Simulation summary

crystal & case & theory & remark & ¹⁷⁷Hf isotropic hyperfine parameter a$_{iso}$ [MHz] & dipolar ¹⁷⁷Hf hyperfine coupling constant T (A∥ = a$_{iso}$ + 2T) [MHz] \\
\hline
baddeleyite-type HfO$_2$ & Al atom occupying a Hf lattice site paired with a S atom occupying an O lattice site, charge 0, spin 1/2, on the O site with 3 Hf at a mean 2.08 Å, about C1 symmetry, nucleus: Hf with 6 O at 2.04 to 2.24 Å and 1 S at 2.71 Å, 2.71 Å from the atom with the most spin & DFT-HSE06 & this charge is never the stable one; the isotropic part lacks core polarization & 38.7 & 7.78 \\